rev-vdW-DF2 predicts that the band of the C-C stretch of CH bonded to two C (mixed with the Si-C stretch of C bonded to two C and Si; bend of CH bonded to two C; the 3rd highest in wavenumber of 3 such; one mode per cell) at the reacting site after the step O-H* + SiPh(OMe)3 → O-SiPh(OMe)2* + MeOH on surface-hydroxylated α-Al₂O₃(0001) with bridge-bonded OH at an areal density of 15.3 nm⁻² (1.4 nm² supercell) (remark: not checked against measurements; the product may have lower forms) has an I_IR per cell (E ⊥ surface) of 6.9 km/mol.

DFT (r2SCAN) predicts that a complex of a native oxygen interstitial and titanium replacing gallium in β-Ga₂O₃ (defect charge -1, Ga site with CN = 6, host d(Ga–O) = 1.94–2.07 Å) (remark: such values missed their lab check) has a ΔE_B(O 1s) w.r.t. perfect bulk (initial-state approx., 1 atom, 1.0 Å from defect center) of -1.67 eV, an initial-state contribution to the O 1s XPS binding-energy shift from the pristine crystal, averaged over 2 atoms 1.9 Å from the defect centre of -0.86 eV, a ΔE_B(O 1s) w.r.t. perfect bulk (initial-state approx., 1 atom, 2.3 Å from defect center) of -0.12 eV, a ΔE_B(O 1s) w.r.t. perfect bulk (initial-state approx., 1 atom, 2.5 Å from defect center) of -0.18 eV, a ΔE_B(O 1s) w.r.t. perfect bulk (initial-state approx., 1 atom, 2.8 Å from defect center) of -0.97 eV and a ΔE_B(O 1s) w.r.t. perfect bulk (initial-state approx., 1 atom, 3.0 Å from defect center) of -0.61 eV.

DFT (r2SCAN) gives an O atom (bonded to 1 In and 3 Zn; 2.90 Å from the defect) at an O vacancy with one H 2.5 Å away (charge -1; as H on metal; the missing O was bonded to 1 In and 3 Zn; the metals nearest to the vacant site are In at 1.6 Å, Zn at 1.8 Å, Zn at 1.8 Å, Zn at 2.1 Å and In at 3.4 Å) in In-Zn-O in the amorphous phase (In:Zn at. ratio 1:2) (remark: not checked against measurements; a learned potential made the glass; it may ionize in a larger cell; metals trap two of the electrons, and in HSE06 such forms are almost never as stable as charge +1; without the cell's charged background, about 0.2 eV higher per unit of positive charge; with the core hole its sign may differ) an initial-state O 1s core-level binding energy shift relative to the O average in the defect-free film of 0.16 eV and an initial-state O 1s core-level binding energy shift relative to the same atom in the defect-free structure of -0.30 eV.

hybrid DFT (HSE06) gives palladium replacing titanium in rutile TiO₂ [P4₂/mnm] (spin-polarized, total moment 0 μB at charge state 0 and 1 μB at charge state -1) (remark: depends on the cell's size; such values missed their lab check) an E(q = 0, R_eq of q = -1) − E(q = 0, R_eq of q = 0) of 1.00 eV, a S_HR in charge state 0, from the geometry of charge state -1 of 20, an energy of the effective phonon mode at charge 0, 1D configuration coordinate for the 0/-1 transition of 44 meV, an E(q = -1, R_eq of q = 0) − E(q = -1, R_eq of q = -1) of 0.95 eV, a S_HR in charge state -1, from the geometry of charge state 0 of 19 and an energy of the effective phonon mode at charge -1, 1D configuration coordinate for the 0/-1 transition of 43 meV.